Simulation summary

According to harmonic transition-state theory on rev-vdW-DF2, the elementary step *BN → *B + *N on Ru(10-15) (remark: this method missed its lab check on barriers) has a decadic logarithm of the forward rate coefficient in s⁻¹ at 200 °C of -2.9, a decadic logarithm of the forward rate coefficient in s⁻¹ at 300 °C of -0.1, a decadic logarithm of the forward rate coefficient in s⁻¹ at 400 °C of 1.8 and a log₁₀(k_−1/s⁻¹), reverse step, per site with θ = 1 for each reacting adsorbate, T = 300 °C of 1.2.
At the harmonic transition-state theory on optB88-vdW//rev-vdW-DF2 level, the elementary step CHCHC* + * → CHC* + CH* on Mo(110) (remark: the same calculation in rev-vdW-DF2 missed its lab check on barriers) shows a decadic logarithm of the forward rate coefficient in s⁻¹ at 200 °C of 9.1, a decadic logarithm of the forward rate coefficient in s⁻¹ at 300 °C of 9.7, a decadic logarithm of the forward rate coefficient in s⁻¹ at 400 °C of 10.2 and a log₁₀(k_−1/s⁻¹), reverse step, per site with θ = 1 for each reacting adsorbate, T = 300 °C of 1.1.